DFT results

formula; space group; case; theory; remark; result
cluster of 4 Rh atoms on α-cristobalite SiO₂(101) terminated by 2.4 OSi(CH3)3 and 2.4 OH groups per square nanometer; -; most stable configuration found, no reaction with the surface; r²SCAN+rVV10; "this method missed its lab check; an atom lies within the surface; may include a change of the surface itself; rests on an intact structure that is metastable against reacting with the surface"; "energy per atom to break the cluster up completely into isolated adatoms on the surface 1.18 eV; energy required to detach a single atom from the cluster onto the bare surface as an isolated adatom 2.15 eV"
polar orthorhombic (Pca21) HfO₂ with Y on 6.25% of the cation sites and Nb on 6.25% of the cation sites; -; single-domain (001) epitaxial film at 0% in-plane biaxial strain, single Hf₂₈Y₂Nb₂O₆₄ SQS, 1 ∥ long axis, 3 ∥ polarization defined relative to the fluorite phase; r²SCAN; not checked against measurements; effective piezoelectric coefficient d33,f of a clamped film along the film normal -3.42 pm/V
Ir(111) (clean surface); -; "F atom (in F4W; bonded to W; one of 4 alike) of the adsorbed product of the step WF5* → WF4* + F* (earlier: WF6 dissociates at its bond to F), 0.98 nm⁻² coverage"; PBEsol ΔSCF on r²SCAN+rVV10 geometries; "its lab check passed, but had no case like this; the product may have lower forms"; F 1s BE (vs. EF, one-point calibration to experiment) 684.25 eV
wurtzite GaN; -; Ni replacing Ga, most stable geometry for each charge state; r²SCAN; not checked against measurements; "trace of the relaxation volume tensor for q = -1, EF at the VBM 1.1 Å3; defect relaxation volume in charge state -1 at EF = E_CBM -4.6 Å3; formation energy shift per percent of tensile biaxial (001) strain, q = -1, at EF = EV -7 meV/%; strain derivative of the defect formation energy for uniaxial stress along [100] (tensile strain positive), charge state -1, EF at the VBM, minimum over defect orientations -10 meV/%; maximum strain derivative of the defect formation energy over orientations, uniaxial tension along [100], charge state -1, Fermi level at the VBM 13 meV/%"
oxygen vacancy in amorphous Ga–Zn–O (Ga:Zn = 2:1); -; sample #1 (168 atoms), Fermi level at the CBM, relative to ½O₂; HSE; "a learned potential made the glass; not checked against measurements"; "lowest defect formation energy over all sites, charge state +2 3.16 eV; lowest defect formation energy over all sites, charge state 0 2.76 eV"
interstitially incorporated Pd in amorphous Ta₃₆Si₁₄N₅₀; -; initial guess: largest voids, structure relaxed, mean across sites; PBEsol on r²SCAN geometries; "the same calculation in r2SCAN missed its lab check; a learned potential made the glass; the glass settled further at some sites; single hops understate the barrier to diffusion"; "min Em (single hop) 1.19 eV; E_sol at the TS of the minimum-barrier hop (vs. bulk Pd) 1.41 eV"
[Bi(OH)₂(H₂O)₄]+ in aqueous media; -; roughly octahedral, singlet; B3LYP-D4/C-PCM with no outer waters; -; "smallest Bi–O bond length to a hydroxido ligand 2.136 angstrom; longest Bi–OH bond length 2.148 angstrom; shortest Bi–O(aqua) bond length 2.483 angstrom; longest Bi–OH2 bond length 2.966 angstrom"
ionizing collision of an electron with a free AgBr molecule yielding Ag + Br⁺ + 2e; -; -; B2GP-PLYP-D3(BJ)//ωB97X-D3(BJ); "not checked against measurements; includes a large, rough spin-orbit shift"; thermodynamic threshold energy at 0 K 14.41 eV
alpha-Al₂O₃; R-3c; defect pair of C replacing Al and a missing Al atom, charge +3, spin 5/2, about C1 symmetry, nucleus: O with 4 Al at 1.87 to 1.98 Å, 4.9 Å from the atom with the most spin, mean of 2 alike; HSE; -; "isotropic hyperfine parameter a for ¹⁷O -5.55 MHz; anisotropic ¹⁷O hyperfine coupling constant b (A∥ = a + 2b) -4.95 MHz; e²qQ/h for ¹⁷O 3.21 MHz; electric field gradient asymmetry parameter 0.67; ∫(ρ↑ − ρ↓) dV over the atom's Voronoi cell 0.143 electrons; net s-electron spin within the atom's projector augmented-wave sphere 0.004 electrons"
ferroelectric orthorhombic HfO₂; -; defect pair of the H interstitial and an O interstitial, charge 0, spin 1/2, about C1 symmetry, nucleus: Hf with 8 O at 2.07 to 2.25 Å, 2.22 Å from the atom with the most spin; HSE; "this charge is never the stable one; the electron may be partly the host's own; the isotropic part lacks core polarization"; "A_iso(¹⁷⁷Hf) -21.8 MHz; ¹⁷⁷Hf dipolar HFC A_dip (A∥ = A_iso + 2A_dip) -1.04 MHz"
interstitial H in amorphous In-Ga-Zn-O with an In:Ga:Zn atomic ratio of 2:3:1; -; mean over 4 sites with 1 In + 1 Ga + 1 Zn around the hydroxyl's O; HSE; "a learned potential made the glass; not checked against measurements"; smallest single-jump barrier for the proton to move to another O, charge +1 0.54 eV
C-type O₃Sc₂; -; missing Sc atom, q = -3, Sc site (6 × O, 2.12 Å); r²SCAN; such values missed their lab check, which had only other elements; "mean initial-state Sc 2p binding energy shift of 6 atoms at 3.2 Å from the defect centre, relative to the pristine crystal -0.97 eV; mean initial-state Sc 2p binding energy shift of 4 atoms at 3.7 Å from the defect centre, relative to the pristine crystal -0.82 eV"
one Ni atom on free-standing pristine monolayer 1H-MoS₂, at 2% biaxial tension; -; -; r²SCAN+rVV10; this method missed its lab check; "E_ads at the most favorable site, referenced to the isolated atom, positive for binding 3.35 eV; transition-state energy for penetration relative to the free atom -0.62 eV; energy change on moving one Ni atom from the bulk to its most stable site 1.49 eV; ETS for penetration vs. bulk Ni 4.22 eV"
Ge; Fd-3m; interstitial Li at the extrinsic stacking fault on (111), charge +1; r²SCAN (VASP); -; "Bader partial charge of lithium at the most energetically favourable position within or adjacent to the fault 0.9 e; minimum Li–Ge separation for the most stable site at or adjacent to the fault 2.684 angstrom; Bader charge of Li far from the fault 0.9 e; shortest nearest-neighbour distance d(Li–Ge) at a site remote from the fault 2.533 angstrom"
polar orthorhombic HfO₂ (space group 29) with cation-site Ba at 3.12% and compensating O vacancies on 1.56% of the O sublattice; -; (111) layer, -2% biaxial strain, one quasi-random Hf₃₁BaO₆₃ structure, lowest polarization-inversion path found with no constraint on the path, 32 formula units; r²SCAN+rVV10; -; "average volume per cation in the transition-state structure 32.93 Å3; computed E_gap (at the transition state) 4.51 eV"
unmodified copper (100); -; ordered monolayer of the alkyne C20H38 (R-C≡CH → RCC* + ½ H2, R = octadecyl), coverage 5.26 molecules nm⁻², 2 per surface cell; rev-vdW-DF2; not checked against measurements; "per-molecule reaction energy ΔEr (from the uncoated surface and gaseous reactant, ΔEr < 0 favorable) -2.48 eV; monolayer formation energy per unit area from the uncoated surface and the gas (negative if favourable) -13.0 eV/nm²; WF of the uncoated surface 4.83 eV"